DFT results

Calculations on neutral antisite gallium on the phosphorus sublattice (next to 2 Ga and 2 In) in InGa2P3 (P2, monoclinic) (24-atom cell, from the pure elements) with PBEsol (remark: doubtful) yield a formation energy of 1.95 eV.
With TM, we obtain for neutral lithium in an interstitial position in ScInN2 (Pmmm, orthorhombic) (24-atom cell, from the pure elements) (remark: doubtful: it includes the strain energy of another functional's geometry) a formation energy of 2.37 eV.
Calculations on a neutral carbon vacancy defect (site 2 of 2) in Ta3Nb2VC6 (C2/m, monoclinic) (36-atom cell, from the pure elements) with PBEsol yield a formation energy of 0.32 eV.
Calculations on neutral antisite nitrogen on the arsenic sublattice in In3GaN2As2 (Amm2, orthorhombic) (32-atom cell, from the pure elements) with PBEsol yield a formation energy of 0.22 eV.
Calculations on a neutral molybdenum vacancy defect in W3MoGe4Si4 (P4mm, tetragonal) (48-atom cell, from the pure elements) with PET-OMat-S (machine-learned potential) yield a formation energy of 3.38 eV.
With SCAN, we obtain for a neutral magnesium vacancy defect in MgZnO2 (P6_3mc, hexagonal) (32-atom cell, from the pure elements) (remark: doubtful: it includes the strain energy of another functional's geometry) a formation energy of 8.68 eV.
Calculations on neutral antisite sulfur on the selenium sublattice (site 1 of 2) in Mo3VS6Se2 (P3m1, trigonal) (36-atom cell, from the pure elements) with LDA (remark: doubtful: it includes the strain energy of another functional's geometry) yield a formation energy of -0.62 eV.
With r2SCAN, we obtain for neutral antisite niobium on the tantalum sublattice (site 1 of 2) in Ta2NbVO10 (Amm2, orthorhombic) (28-atom cell, from the pure elements) a formation energy of 0.61 eV.